Calculated properties

| Compound | System | Method | Result |
|---|---|---|---|
| an isolated pair of neutral Nb and Ir atoms | lowest electronic state found, positive if the Ir end is positive | scalar-relativistic r2SCAN | dipole moment at a separation of 0.8 Å -3.84 D; dipole moment at a separation of 0.9 Å -4.01 D; dipole moment at a separation of 1 Å -4.18 D; dipole moment at a separation of 1.1 Å -4.33 D; dipole moment at a separation of 1.2 Å -2.38 D; dipole moment at a separation of 1.3 Å -0.66 D |
| isolated Ru⁰–Ag⁰ atom pair | lowest electronic state found, positive if the Ag end is positive | scalar-relativistic r2SCAN | dipole moment at a separation of 0.35 Å -0.95 D; dipole moment at a separation of 0.4 Å -1.30 D; dipole moment at a separation of 0.45 Å -1.81 D; dipole moment at a separation of 0.5 Å -2.02 D; dipole moment at a separation of 0.6 Å -2.39 D; dipole moment at a separation of 0.7 Å -1.04 D |